DFT results

At the r2SCAN+rVV10 level, Cu at an interstitial site in BaB4S7 (Pmn21) shows a binding energy of a single interstitial Cu atom of -2.97 eV, a relaxation volume of one Cu interstitial of 21.2 Å3 and a net cell magnetic moment change ΔM for one added Cu atom of 1 μ_B.
According to r2SCAN, Cu at an interstitial site in akimotoite (magnesium metasilicate) (remark: may include the filling of a band) has a binding energy of a single interstitial Cu atom of -8.16 eV.